W (Im-3m), randomly placed Hf atoms on W sites, 3.0 per 100 lattice sites, atoms at rest, averaged over directions by r2SCAN + Kubo-Greenwood on PBEsol geometries (remark: the extrapolation to zero broadening is over 20% unsure; spin-orbit coupling, which is left out, would probably raise it) → residual (zero-temperature) resistivity 4.2 μΩ-cm, residual electrical resistivity normalized by defect concentration 1.4 μΩ cm per % of sites
ZrAl3 (I4/mmm), randomly distributed F interstitials, Al3Zr-type structure, defect concentration 5.8 per 100 sites of the host lattice, static atoms, direction-averaged by LDA + Kubo-Greenwood on PBEsol geometries (remark: not checked against measurements) → residual (zero-temperature) resistivity 93.5 μΩ-cm, residual electrical resistivity normalized by defect concentration 16 μΩ cm per % of sites
Mo (Im-3m), randomly distributed substitutional Ta on Mo sites, concentration of 6.0 per 100 host sites, no thermal vibrations, isotropic average by LDA + Kubo-Greenwood on PBEsol geometries (remark: spin-orbit coupling, which is left out, would probably raise it) → residual (zero-temperature) resistivity 2.4 μΩ-cm, residual electrical resistivity normalized by defect concentration 0.40 μΩ cm per % of sites
Ta (Im-3m), randomly distributed substitutional Ga on Ta sites, concentration of 12.0 per 100 host sites, no thermal vibrations, isotropic average by r2SCAN + Kubo-Greenwood on PBEsol geometries → residual (zero-temperature) resistivity 65.1 μΩ-cm, residual electrical resistivity normalized by defect concentration 5.4 μΩ cm per % of sites
Ru (P63/mmc), randomly distributed substitutional Ta on Ru sites, concentration of 12.0 per 100 host sites, no thermal vibrations, isotropic average by LDA + Kubo-Greenwood on PBEsol geometries → residual (zero-temperature) resistivity 36.0 μΩ-cm, residual electrical resistivity normalized by defect concentration 3.0 μΩ cm per % of sites
Rh (Fm-3m), randomly distributed substitutional Br on Rh sites, concentration of 5.8 per 100 host sites, no thermal vibrations, isotropic average by LDA + Kubo-Greenwood on PBEsol geometries → residual (zero-temperature) resistivity 22.9 μΩ-cm, residual electrical resistivity normalized by defect concentration 4.0 μΩ cm per % of sites
AlNi (Pm-3m), randomly distributed substitutional Ta on Al sites, Mott two-current model, 11.8 in every 100 lattice sites, equivalent to 24% of Al sites, spins initialized ferromagnetically, lattice vibrations neglected, direction-averaged by r2SCAN + Kubo-Greenwood on PBEsol geometries (remark: spin mixing could raise it; this functional tends to overestimate metals' moments) → residual (zero-temperature) resistivity 107 μΩ-cm, residual electrical resistivity normalized by defect concentration 9.1 μΩ cm per % of sites
ZrSi2 (Cmcm), randomly distributed substitutional Si on Zr sites, concentration 35% on the zirconium sublattice, 11.8 per 100 sites overall, frozen ions, orientationally averaged by LDA + Kubo-Greenwood on PBEsol geometries (remark: the lattice partly rebuilt itself on relaxing; not fully relaxed) → residual (zero-temperature) resistivity 150 μΩ-cm, residual electrical resistivity normalized by defect concentration 13 μΩ cm per % of sites